First-principles data

At the LAK on r2SCAN geometries level, an O atom (bonded to 2 Ga and 1 Zn at 1.86 to 2.05 Å) in amorphous form of InGaZnO₄ (defect-free, melt-quenched sample 1) (remark: such values missed their lab check; a learned potential made the glass) shows a quadrupole coupling C_Q of ¹⁷O of 4.94 MHz.